{"compound": "Si2CGe", "space_group": "R3m", "system": "(11-20) surface, 5.0 Å film", "method": "GGA-PBEsol", "remark": "doubtful: the cells may differ in a second way, such as a distortion that only some of them made, so their differences needn't come from the stated change", "surface formation energy [J m-2]": 0.81}
{"compound": "Hf4TiN5", "space_group": "I4/mmm", "system": "Nb substituting for Hf (site 2 of 2), 1 in 20", "method": "GGA-PBEsol", "remark": "doubtful", "ΔE_sub [eV]": 1.32}
{"compound": "ordered Hf0.25Zr0.75O2", "space_group": "I-42m, No. 121", "method": "HSE06@PBE", "calculated energy gap [eV]": 6.20}
{"compound": "dimolybdenum nitride", "space_group": "R-3m, No. 166", "system": "(11-20) facet, slab thickness = 7.2 Å", "method": "GGA-PBEsol", "surface formation energy [J m-2]": 3.09}
{"compound": "lithium iron arsenide", "space_group": "P4/nmm, No. 129", "system": "H_i^{0}, 24-site supercell, all Δμ = 0 relative to the elemental phases", "method": "GGA-PBE", "remark": "doubtful", "formation energy [eV]": 0.39}
{"compound": "MnRh2O4", "space_group": "Fd-3m", "method": "GGA-PBEsol", "maximum local spin moment [Bohr magnetons]": 4.161}
{"compound": "ordered Sc0.25In0.75N", "space_group": "Pm-3m, No. 221", "system": "V_N^{0} (next to 4 In and 2 Sc), 32-atom supercell", "method": "GGA-PBEsol", "average nearest-neighbor outward relaxation at the defect site [angstrom]": 0.025, "largest displacement magnitude among host-lattice atoms [angstrom]": 0.153}
{"compound": "Pd3Ru", "space_group": "Pm-3m, No. 221", "method": "PET-OMAD-S (machine-learned potential)", "bulk elastic modulus [GPa]": 224}
{"compound": "Al3Co", "space_group": "P4/mmm, No. 123", "method": "LDA", "density of states within about 0.4 eV of the Fermi energy [states/eV per atom]": 0.482}
{"compound": "CdPbSSe", "space_group": "R3m, No. 160", "system": "S_Se^{0}, 28-site supercell, all Δμ = 0 relative to the elemental phases", "method": "rev-vdW-DF2", "formation energy [eV]": -0.25}
{"compound": "AgAl3", "space_group": "Pm-3m, No. 221", "method": "EAM (force field)", "bulk elastic modulus [GPa]": 96}
{"compound": "L10 NiPt", "method": "vdW-DF-cx", "cell volume per atom [A^3/atom]": 13.0}
{"compound": "CGe3Pb2SiSn", "space_group": "Amm2, No. 38", "system": "(010) facet, slab thickness = 8.3 Å", "method": "GGA-PBE", "density of states within about 0.2 eV of the Fermi energy [states/eV per atom]": 0.299}
{"compound": "S3SeTiZr", "space_group": "P3m1, No. 156", "system": "Bi_Se, 1-in-4 replacement", "method": "rev-vdW-DF2", "density of states within about 0.4 eV of the Fermi energy [states/eV per atom]": 0.427}
{"compound": "CoLiN2Sr2", "space_group": "P42/mnm, No. 136", "system": "Na_Li, 1-in-4 replacement", "method": "GGA-PBE", "a [angstrom]": 5.493, "c-axis length [angstrom]": 7.291, "avg. dopant–NN distance (2 neighbors) [angstrom]": 2.218, "ΔV_atom/V_atom [%]": 2.818}
{"compound": "GaHg", "space_group": "P213, No. 198", "method": "LDA", "remark": "doubtful: it includes the strain energy of another functional's geometry", "formation energy per atom [eV per atom]": 0.12}